{"formula": "Mg₄IrZn", "sg": "I4/m", "case": "gold-for-iridium substitution, 1/10 substitution", "xc": "DFT-r2SCAN", "average DOS within approximately ±0.4 eV of the Fermi level [states/eV per atom]": 0.393}
{"formula": "Sc₄ZnN₃", "sg": "P6₃/mmc", "case": "yttrium-for-scandium substitution (6-fold site), with 12.5% yttrium", "xc": "OFR2", "average DOS within approximately ±0.4 eV of the Fermi level [states/eV per atom]": 0.399}
{"formula": "L12 NbRu₃", "sg": "Pm-3m", "case": "zirconium-for-niobium substitution, with 11.1% zirconium", "xc": "WC", "average DOS within approximately ±0.4 eV of the Fermi level [states/eV per atom]": 1.142}
{"formula": "In₄GaTe₃Se₂", "sg": "C2/m", "xc": "DFT (LDA)", "average DOS within approximately ±0.4 eV of the Fermi level [states/eV per atom]": 0.446}